{"formula": "SiMe3Cl adsorbed on GaN(10-10), with one OH on each top Ga and one H on each top N", "case": "coverage 1.01 per nm², reacted: split into SiC3H10O (with OH from the surface, unbound) and Cl (on Ga), 1 Si-Cl bond opened", "xc": "rev-vdW-DF2//r2SCAN+rVV10", "remark": "not checked against measurements; other products may be lower", "reaction energy for chemisorption from the gas, with reaction at the surface (negative = exothermic) [eV]": -1.14}